Simulation summary

monoclinic (P21/c) ZrO2 with Al on 6.25% of the cation sites and compensating vacancies on 1.56% of the O sites, clamped to the polar phase's (111) plane at +2% biaxial strain, in its own lowest orientation, one quasi-random Zr30Al2O63 cell
functional: r2SCAN+rVV10
remark: not checked against measurements
shortest cell edge in the pseudocubic setting: 4.970 Å
length of the middle pseudocubic axis: 5.126 Å
longest pseudocubic lattice parameter: 5.299 Å

Yb-doped orthorhombic Pbcn HfO2 with 6.25% of cation sites doped and charge-compensating O vacancies on 1.56% of O sites, zero pressure, one Hf30Yb2O63 SQS
functional: DFT-r2SCAN
remark: not checked against measurements
shortest cell edge in the pseudocubic setting: 4.939 Å
length of the middle pseudocubic axis: 5.229 Å
longest pseudocubic lattice parameter: 5.709 Å

tetragonal (P42/nmc) phase of HfO2 doped with Y on 6.25% of cation sites, with 1.56% of the O sites vacant for charge compensation, lattice-matched to the polar phase's (001) plane under +1% biaxial strain, own minimum-energy orientation, cation disorder from a single Hf30Y2O63 SQS
functional: DFT-PBEsol
remark: not checked against measurements; the tetragonal cell is distorted, and is tetragonal only on average
shortest cell edge in the pseudocubic setting: 5.083 Å
length of the middle pseudocubic axis: 5.093 Å
longest pseudocubic lattice parameter: 5.293 Å

antipolar orthorhombic (Pbca) ZrO2 with Ge on 12.5% of the cation sites, with the dopants filling adjacent cation planes in turn, normal to the polar phase's c axis, Zr28Ge4O64 periodic cell, no epitaxial constraint, relaxed lattice
functional: DFT (LDA)
remark: not checked against measurements
shortest cell edge in the pseudocubic setting: 4.970 Å
length of the middle pseudocubic axis: 4.975 Å
longest pseudocubic lattice parameter: 5.188 Å

cerium-doped HfO2, monoclinic P21/c polymorph, 6.25% cation-site doping, lattice-matched to the polar phase's (001) plane under +3% biaxial strain, own minimum-energy orientation, cation disorder from a single Hf30Ce2O64 SQS
functional: r2SCAN+rVV10
remark: not checked against measurements
shortest cell edge in the pseudocubic setting: 5.101 Å
length of the middle pseudocubic axis: 5.197 Å
longest pseudocubic lattice parameter: 5.409 Å

tetragonal P42/nmc ZrO2 with La and Nb substituting 12.5% and 12.5% of the cations, respectively, zero pressure, one Zr24La4Nb4O64 SQS
functional: DFT-PBEsol
remark: not checked against measurements
shortest cell edge in the pseudocubic setting: 5.147 Å
length of the middle pseudocubic axis: 5.159 Å
longest pseudocubic lattice parameter: 5.218 Å

tetragonal (P42/nmc) ZrO2 co-doped with La on 12.5% and Ce on 6.25% of the cation sites, with compensating vacancies on 3.12% of the O sites, zero pressure, one Zr26La4Ce2O62 SQS
functional: r2SCAN+rVV10
remark: not checked against measurements; the tetragonal cell is distorted, and is tetragonal only on average
shortest cell edge in the pseudocubic setting: 5.182 Å
length of the middle pseudocubic axis: 5.210 Å
longest pseudocubic lattice parameter: 5.224 Å

monoclinic ZrO2, space group P21/c, doped with magnesium (3.12% of cation sites) and containing 1.56% compensating oxygen vacancies, lattice-matched to the polar phase's (111) plane under +3% biaxial strain, own minimum-energy orientation, cation disorder from a single Zr31MgO63 SQS
functional: DFT-r2SCAN
remark: not checked against measurements
shortest cell edge in the pseudocubic setting: 5.015 Å
length of the middle pseudocubic axis: 5.185 Å
longest pseudocubic lattice parameter: 5.359 Å

monoclinic ZrO2, space group P21/c, doped with beryllium (3.12% of cation sites) and containing 1.56% compensating oxygen vacancies, lattice-matched to the polar phase's (001) plane under +2% biaxial strain, own minimum-energy orientation, cation disorder from a single Zr31BeO63 SQS
functional: DFT (LDA)
remark: not checked against measurements
shortest cell edge in the pseudocubic setting: 5.086 Å
length of the middle pseudocubic axis: 5.135 Å
longest pseudocubic lattice parameter: 5.312 Å

vacancy-compensated Y-doped Pca2₁ ZrO2, Y on 6.25% of cation sites and vacancies on 1.56% of O sites, lattice-matched to the polar phase's (111) plane under 0% biaxial strain, own minimum-energy orientation, cation disorder from a single Zr30Y2O63 SQS
functional: r2SCAN+rVV10
remark: not checked against measurements
shortest cell edge in the pseudocubic setting: 5.078 Å
length of the middle pseudocubic axis: 5.117 Å
longest pseudocubic lattice parameter: 5.276 Å

tetragonal (P42/nmc) phase of ZrO2 doped with La on 6.25% of cation sites, with 1.56% of the O sites vacant for charge compensation, zero pressure, one Zr30La2O63 SQS
functional: DFT-PBEsol
remark: not checked against measurements
shortest cell edge in the pseudocubic setting: 5.107 Å
length of the middle pseudocubic axis: 5.109 Å
longest pseudocubic lattice parameter: 5.198 Å

tetragonal (P42/nmc) Hf0.5Zr0.5O2 with Ga on 12.5% of the cation sites and compensating vacancies on 3.12% of the O sites, clamped to the polar phase's (001) plane at +2% biaxial strain, in its own lowest orientation, one quasi-random Hf14Zr14Ga4O62 cell
functional: DFT-PBEsol
remark: not checked against measurements; the tetragonal cell is distorted, and is tetragonal only on average
shortest cell edge in the pseudocubic setting: 5.010 Å
length of the middle pseudocubic axis: 5.114 Å
longest pseudocubic lattice parameter: 5.349 Å